First-principles data

Al$_6$BGaN$_8$ in F$\bar{4}$3m, #216 by PBE+D3 → m$_e$* 0.42 m₀
VWSi4 in Cmmm, (010) surface, 11.7 Å film by r2SCAN → work function Φ 4.44 eV
ordered Cd$_{0.5}$Zn$_{0.5}$Te(110) in I$\bar{4}$2d, #122, thickness t = 6.7 Å by PW91 → calculated direct band gap 1.683 eV
ordered CuBr$_{0.75}$Cl$_{0.25}$ in P$\bar{4}$3m, #215 by LDA → volume 20.5 Å^3/atom
S$_3$Sb$_2$ in C2/m, #12 by LDA → ΔH$_f$ -0.33 eV per atom; vs observed: S3Sb2 (amorphous): formation enthalpy -151 kJ/mol (298 K, orange form)
IrNi$_2$PtSi$_4$ in Pm, #6, neutral Ni-site vacancy (site 1 of 2), 32-atom supercell by r2SCAN → electronic density of states near the Fermi level (within about 0.4 eV) 0.254 states/eV per atom
ordered W$_{0.5}$Mo$_{0.5}$N(11$\bar{2}$0) in P6$_3$/mmc, #194, thickness t = 5.7 Å by PW91 (remark: doubtful: it includes the strain energy of another functional's geometry) → surface energy γ 2.44 J m-2
FeB-type HfSi by SCAN → electronic density of states near the Fermi level (within about 0.4 eV) 0.255 states/eV per atom